Within MACE-MPA-0 (machine-learned potential), MoCoP (space group P-62m) is found to have a ΔEf of -0.6 eV atom⁻¹.

Within PBEsol, δ-AuSn (space group P63/mmc) is found to have a ρλ perpendicular to the c-axis of 10.34 10⁻¹⁶ Ω m² and a (ρλ)_c of 11.99 10⁻¹⁶ Ω m².

Rb2NbSeBr3F2 (space group Fmm2) was studied in PBEsol, where its average high-frequency dielectric constant equals 3.481 and its isotropically averaged refractive index n(λ → ∞) equals 1.866.

Within PET-OMAD-S+D3(BJ) (machine-learned potential), BaSrMgAs2 (space group Cmc21) is found to have a ΔEf of -1.1 eV atom⁻¹.

Li6SbAs (space group P4/mmm) ((1+1) SL) was studied in WC, where its atomic volume equals 16 Å³/atom.

Ge2S3 (space group C2/m) was studied in r2SCAN+rVV10 (remark: without LO-TO splitting), where its maximum zone-center phonon frequency (no LO-TO splitting) equals 354 1/cm.

Within r2SCAN, Cu2HgSnSe3Te (space group Cm) is found to have a mean Se–neighbor distance (4 nearest neighbors) of 2.540 angstrom.

Within PET-MAD-S 1.6 (machine-learned potential), Cs4ZnSb2 (space group R-3m) is found to have an arithmetic mean of the Voigt and Reuss shear moduli of 5.09 GPa, a Hill-averaged Young's modulus of 13.09 GPa, a C11 of 17.22 GPa, a C12 of 7.13 GPa, a C13 of 5.17 GPa and a C33 of 22.33 GPa.

Within PBEsol, TaRuAs (space group F-43m) is found to have an orientationally averaged effective hole mass (harmonic average) of 0.624 m_0, an arithmetic mean of the Voigt and Reuss shear moduli of 70.70 GPa, a Hill-averaged Young's modulus of 190.7 GPa, a C11 of 283.9 GPa and a C12 of 173.2 GPa.

Within r2SCAN, CuAu-type NbIr (uniaxial strain ε = -1.5% along [100]) is found to have a density of states within about 0.2 eV of the Fermi energy of 0.780 states/eV per atom, a mean Fermi speed of 6.454 10⁵ m/s, a total energy per atom referenced to zero strain of 4.633 meV/atom and an axial stress under uniaxial loading (tensile positive) of -6.075 GPa.

YAg2Zn2 (space group I4/mmm) (+2.4% biaxial strain in the (110) plane) was studied in HSE06 (remark: without LO-TO splitting), where its maximum zone-center phonon frequency (no LO-TO splitting) equals 206 1/cm.

Within PBEsol, Ba2In2O5 (space group Ima2) (+2.4% uniaxial strain along [100], other dimensions held) (remark: doubtful) is found to have an average high-frequency dielectric constant of 4.714 and an isotropically averaged refractive index n(λ → ∞) of 2.171.

ZrSn2S2Se4 (space group C2/m) was studied in r2SCANh, where its calculated lowest direct bandgap equals 1.454 eV.

Within r2SCAN, YGaN2 (space group P2/m) is found to have a calculated band gap of 1.3 eV.

Within HSE06, BaSr3O4 (space group Cmmm) is found to have a calculated lowest direct bandgap of 4.184 eV.

NiBiIn4 (space group P4/mmm) was studied in r2SCAN, where its ρ equals 7.936 g cm⁻³, its ⟨dNN⟩ equals 2.778 angstrom, its lattice parameter along the a axis equals 4.445 angstrom, its lattice constant c equals 7.700 angstrom and its average nearest-neighbor distance at the 8-coordinate Bi site equals 3.224 angstrom.

Within HSE06, Ca4AsSbO (space group I4mm) (-0.8% biaxial strain in the (100) plane) is found to have a calculated lowest direct bandgap of 1.982 eV, a total energy per atom referenced to zero strain of 1.144 meV/atom and an avg. in-plane stress (+ = tension) of -0.955 GPa.

GeC (space group P-6m2) (-1% biaxial strain in the (0001) plane) was studied in r2SCAN, where its out-of-plane strain ε⊥ for the (0001) orientation equals 0.167 %.

K2Li2HfSe4 (space group C2/m) was studied in PET-OMat-S (machine-learned potential), where its minimum optical phonon frequency ω_min at the Γ point (imaginary modes negative) equals 43.53 1/cm.

Within PET-OMat-S (machine-learned potential), Mg2CdO3 (space group P-3m1) is found to have a mean κ_lat (T = 300 K) of 7.566 W/m-K, a κph(300 K) perpendicular to the c axis of 8.363 W/m-K, a κL along the c axis at 300 K of 5.972 W/m-K and a Tr(κL)/3 at 300 K with zero isotopic mass variance of 7.759 W/m-K.

Within PBEsol+SOC, FePdNi (space group I4mm) is found to have a calculated band gap of 0.0 eV.

CaYIr4 (space group F-43m) was studied in PBEsol, where its density of states within about 0.2 eV of the Fermi energy equals 0.900 states/eV per atom, its arithmetic mean of the Voigt and Reuss shear moduli equals 81.09 GPa, its Hill-averaged Young's modulus equals 214.6 GPa, its C11 equals 286.2 GPa, its C12 equals 160.5 GPa and its C44 equals 96.17 GPa.

Within r2SCAN, beta-Ga2O3 ((010) biaxial strain, ε = +3%) is found to have a total energy per atom referenced to zero strain of 21.30 meV/atom and an avg. in-plane stress (+ = tension) of 10.44 GPa.

Within PBEsol, NaTlS3 (space group Cm) (remark: doubtful) is found to have an average high-frequency dielectric constant of 7.784 and an isotropically averaged refractive index n(λ → ∞) of 2.790.

Within MACE-MPA-0 (machine-learned potential), ZrCo2As2 (space group I4/mmm) is found to have a bulk modulus of 138 GPa.

Within B1WC, SiSSe (space group Ima2) (+1% biaxial strain in the (010) plane) is found to have a calculated lowest direct bandgap of 3.840 eV.

In3AlAs3Sb (space group Pmm2) was studied in HSE06, where its calculated band gap equals 0.5 eV.

Ag2Pd2Ni (space group P2/m) was studied in AM05+SOC, where its magnetization M equals 0.1 μB/atom.

MoAu (space group Pmmn) (on the lattice of TaAu) was studied in HSE06 (remark: doubtful), where its mean Fermi speed equals 4.567 10⁵ m/s.

Within r2SCAN, BaPb2F6 (space group Immm) (pressure: 7.5 GPa) is found to have a largest Pb–ligand distance in the first coordination shell of 2.512 angstrom and a volume strain εV of -8.231 %.

CsNa2SbSe3S (space group Cm) was studied in r2SCAN, where its mean Se NN distance equals 2.486 angstrom and its mean S NN distance equals 2.349 angstrom.

Ag2ZnSiS2Se2 (space group Fmm2) was studied in PBEsol, where its atomic volume equals 22 Å³/atom.